Calculated properties

Compound	System	Functional	Remark	Result
(101) surface of α-cristobalite SiO2 with a single-silanol density of 4.9 nm⁻²	surface O atom (bonded to Si, and to Al of the adsorbate; 0.3 Å below the adsorbate-free surface's top heavy atom) beside the adsorbed product of the step O-AlEt2* + NH3 → O-AlEt(NH2)* + C2H6 (earlier: AlEt3 monomer binds at O-H and loses Et as C2H6), areal coverage of 0.61 per square nanometer	HSE06 ΔSCF on r2SCAN+rVV10 geometries	its lab check passed, but had no case like this; the product may have lower forms	O 1s BE (vs. E_vac of the adsorbate-free surface, one-point calibration to experiment) 536.61 eV; O 1s core-level shift with respect to the substrate line -1.34 eV
fluorinated monoclinic HfO2(-111) with a surface F density of 18.3 × 10¹⁴ cm⁻²	O atom (bonded to C, and to Hf of the surface) of intact adsorbed acetic acid, areal coverage of 0.76 per square nanometer	r2SCAN ΔSCF on r2SCAN+rVV10 geometries	its lab check passed, but had no case like this; the surface is metastable, as it has a lower form; a bond of the surface opens	O 1s BE (vs. E_vac of the adsorbate-free surface, one-point calibration to experiment) 539.36 eV; O 1s core-level shift with respect to the substrate line 1.53 eV; initial-state O 1s chemical shift referenced to the substrate signal 0.28 eV; final-state contribution to the O 1s core-level shift relative to the substrate peak 1.25 eV
amorphous Al2O3 with 7.2 OH groups/nm²	surface O atom (bonded to H and 2 Al; donating an H bond to O; 3.0 Å below the adsorbate-free surface's top heavy atom) beside reacted F2 (split into 2 × F (on Al)), areal coverage of 0.90 per square nanometer	HSE06 ΔSCF on r2SCAN+rVV10 geometries	its lab check passed, but had no case like this; one small patch, and a learned potential made the glass; the surface is metastable, as it has a lower form; other products may be lower	O 1s BE (vs. E_vac of the adsorbate-free surface, one-point calibration to experiment) 537.08 eV; O 1s core-level shift with respect to the substrate line 1.09 eV